r2SCAN predicts that ordered MgSe₀.₅S₀.₅ in I-42d, no. 122 has a shear modulus of 19 GPa and a Young's modulus of 52 GPa.
r2SCAN+rVV10 gives BaY₂MgO₅ in Immm, no. 71 a shear modulus of 83 GPa and a Young's modulus of 209 GPa.
r2SCAN gives AcN₂ in C2/c, no. 15 a shear modulus of 43 GPa and a Young's modulus of 113 GPa.
r2SCAN gives La₂H₄Se in P-3m1, no. 164 a shear modulus of 35 GPa and a Young's modulus of 89 GPa.
r2SCAN gives Zr₃GeSi in Cmmm, no. 65 a shear modulus of 90 GPa and a Young's modulus of 220 GPa.
r2SCAN predicts that Bi3Al5O12 in Ia-3d has a shear modulus of 88 GPa and a Young's modulus of 225 GPa.
r2SCAN predicts that ScHfRu₂ in Fm-3m, no. 225 has a shear modulus of 88 GPa and a Young's modulus of 228 GPa.
r2SCAN gives Pd2Au5Zn in P4mm a shear modulus of 32 GPa and a Young's modulus of 89 GPa.
r2SCAN predicts that Sr₃CdS₄ in P-43m, no. 215 has a shear modulus of 6 GPa and a Young's modulus of 16 GPa.
r2SCAN predicts that Mg2TaIr3 in Cmmm has a shear modulus of 98 GPa and a Young's modulus of 252 GPa.
r2SCAN predicts that Pr₂GeAs in Cmcm, no. 63 has a shear modulus of 44 GPa and a Young's modulus of 109 GPa.
r2SCAN+rVV10 predicts that Sc₃AsTe₃ in Pm-3m, no. 221 has a shear modulus of 42 GPa and a Young's modulus of 104 GPa.
r2SCAN gives Zr₂Ni₂Ag in P4/mbm, no. 127 a shear modulus of 54 GPa and a Young's modulus of 144 GPa.
r2SCAN+rVV10 gives TlAuO₂ in R-3m, no. 166 a shear modulus of 18 GPa and a Young's modulus of 51 GPa.
r2SCAN+rVV10 predicts that Ge₇TaTe₁₆ in I-4, no. 82 has a shear modulus of 10 GPa and a Young's modulus of 26 GPa.
LDA gives L12 ScIn3 in Pm-3m a shear modulus of 29 GPa and a Young's modulus of 76 GPa.
r2SCAN predicts that Nb4Ni4Si7 in I4/mmm has a shear modulus of 119 GPa and a Young's modulus of 301 GPa.
r2SCAN+rVV10 gives Pt₂Bi₃Sb in P2₁, no. 4 a shear modulus of 42 GPa and a Young's modulus of 112 GPa.
r2SCAN+rVV10 gives Hf₄N₅ in I4/m, no. 87 a shear modulus of 154 GPa and a Young's modulus of 379 GPa.
r2SCAN+rVV10 gives Cu₂CdGeTe₄ in I-4, no. 82 a shear modulus of 22 GPa and a Young's modulus of 58 GPa.
r2SCAN predicts that In7Ga8Al16WO48 in C2 has a shear modulus of 66 GPa and a Young's modulus of 169 GPa.
r2SCAN predicts that ThOs4B4 in P42/n has a shear modulus of 137 GPa and a Young's modulus of 355 GPa.
r2SCAN gives Sr₇Au₅ in C2/m, no. 12 a shear modulus of 14 GPa and a Young's modulus of 36 GPa.
r2SCAN+U gives SrCa₃Ni₄(SO₄)₈ in C2, no. 5 a shear modulus of 39 GPa and a Young's modulus of 98 GPa.